wurtzite AlN with La on 16.7% of the cation sites, (0001) film at -1% biaxial strain, one quasi-random Al40La8N48 cell, uniform polarization reversal through the layered hexagonal structure | r2SCAN+rVV10 | volume per cation site at the transition state 23.66 Å3 | axial ratio c/a at the transition state 1.648 | calculated bandgap (at the transition state) 2.0 eV
polar o-Hf₀.₅Zr₀.₅O₂ with 3.12% of the cations replaced by Ca and 1.56% of the O sites left vacant as compensation, on a (111) polar-phase template at -2% epitaxial strain, in its own energetically favored orientation, one Zr₁₆Hf₁₅CaO₆₃ quasirandom configuration | r2SCAN+rVV10 | cell volume normalised by the number of cation sites 32.94 Å3 | mean in-plane stress (tensile positive) -8.0 GPa
antipolar o-HfO₂ (Pbca) with 12.5% of cation sites occupied by La and 12.5% by Ta, zero external stress, random alloy modelled by one Hf₂₄La₄Ta₄O₆₄ SQS | r2SCAN+rVV10 | cell volume normalised by the number of cation sites 34.08 Å3
wurtzite Al₀.₆₇Sc₀.₃₃N doped with Mg on 6.25% of cation sites and charge-compensated by vacancies on 2.08% of the N sites, stress-free, one Al₂₉Sc₁₆Mg₃N₄₇ SQS, most favourable unconstrained ferroelectric reversal path identified in a cell of 48 f.u. | r2SCAN+rVV10 | volume per cation site at the transition state 22.35 Å3 | axial ratio c/a at the transition state 1.283 | calculated bandgap (at the transition state) 0.9 eV